Calculated properties

| compound | symmetry | case | theory | remark | result | experiment |
|---|---|---|---|---|---|---|
| vanadium pentoxide | P-1, triclinic | +1% isotropic strain within the (100) plane | PET-MAD-S 1.6+D3(BJ) (machine-learned potential) | - | strain energy per atom 2.005 meV per atom; mean in-plane stress (negative in compression) 2.449 GPa | - |
| trigonal GST-147 | - | -2.4% isotropic strain within the (0001) plane | rVV10 | - | lattice parameter a 4.273 Å; unit-cell edge length c 24.56 Å; crystal density 6.212 g/cm³; average nearest-neighbour interatomic distance 3.045 Å; minimum distance from Ge to its nearest neighbors 3.024 Å; longest Ge–X distance (X = first-shell neighbor) 3.024 Å | unstrained GeSb4Te7 (hexagonal, P-3m1): a = 4.21, c = 23.65 Å; unstrained GeSb4Te7 (trigonal, P-3m1): density 6.503 g/cm³ (calculated from lattice parameters) |
| Ca3AsNbO7 | I4mm, tetragonal | - | PBE+D3(BJ) | - | DOS within ~0.4 eV of E_F 0.069 states/eV per atom | - |
| RhCo | Imma | - | DFT (PBEsol) | doubtful: it includes the strain energy of another functional's geometry | configurational energy (R-3m ordering taken as zero) 37.32 meV per atom | - |
| La2ScLuO6 | Pm, monoclinic | - | DFT (PBEsol) | - | electron effective mass 0.66 mₑ | - |
| Ga4SbN3 | P-43m, cubic | - | DFT (PBE) | - | volume per atom 15.6 Å³/atom | - |
| Mg2SnTe3 | Immm, orthorhombic | - | PBE+D3(BJ) | - | volume per atom 28.3 Å³/atom | - |
| Zn2SnGeN4 | Pc, monoclinic | under uniaxial strain of +0.75% in the [001] direction | PET-MAD-S 1.6 (machine-learned potential) | - | strain energy per atom 0.448 meV per atom; σ (uniaxial, tension positive) 1.617 GPa | - |
| In3GaTe2Se2 | C2 | +1.5% biaxial strain in the (010) plane | PET-MAD-S 1.6 (machine-learned potential) | - | volume per atom 31.1 Å³/atom | - |
| MoWS4 | P-6m2, hexagonal | - | PBE+D3(BJ) | - | lattice parameter a 3.151 Å; unit-cell edge length c 12.10 Å; crystal density 6.513 g/cm³; average nearest-neighbour interatomic distance 2.403 Å | - |
| geikielite (MgTiO3) | R-3 | - | r2SCAN+rVV10 | - | computed band gap 4.07 eV | band gap 3.7 eV (geikielite) |
| Sc2YInO6 | Cm | - | DFT (PBEsol) | - | formation energy from the elements -3.07 eV/atom | - |